Computed values

Compound, Space group, Functional, C33 [GPa], C44 [GPa], Poisson's ratio νH in the Hill approximation, Polycrystalline longitudinal elastic wave velocity vl [km s⁻¹], Aggregate shear-wave velocity VS [km s⁻¹], θD from the mean sound velocity [K]
Pd6SnTe2, P-62m, DFT (PBEsol), 145.9, 24.17, 0.410, 4.082, 1.595, 208.6
La4AgAl, P4/mmm, DFT (PBEsol), 39.23, 24.32, 0.295, 2.970, 1.602, 174.6
Y₂IrGa₃, P6₃/mmc, DFT (PBEsol), 247.6, 89.31, 0.236, 4.919, 2.891, 362.9
TiPt₇, I4/mmm, DFT (PBEsol), 373.4, 112.0, 0.345, 4.518, 2.196, 298.4
TiNi4, I4/m, DFT (PBEsol), 273.9, 114.0, 0.340, 6.133, 3.020, 451.5
Co₄CuAl₅, P4/mmm, DFT (PBEsol), 261.3, 141.8, 0.241, 7.241, 4.228, 617.5
Ru₃CoNiAl₅, P4mm, DFT (PBEsol), 338.0, 125.2, 0.265, 6.918, 3.915, 557.5
Sc₂ZrAlC, P4/mmm, GAM, 288.4, 93.18, 0.177, 7.883, 4.938, 618.4